Calculated properties

Task: estimate the r2SCAN meta-GGA result for Mg2Co [Fddd].
Answer: elastic constant (C11) 119 GPa, elastic constant (C12) 52.5 GPa, elastic constant (C13) 28.2 GPa, elastic constant (C22) 126 GPa, elastic constant (C23) 33.2 GPa and elastic constant (C33) 137 GPa

Q: What does r2SCAN meta-GGA give for YNi4Zn [F-43m]?
A: The elastic constant (C11) is 217 GPa, the elastic constant (C12) is 118 GPa and the elastic constant (C44) is 62.7 GPa.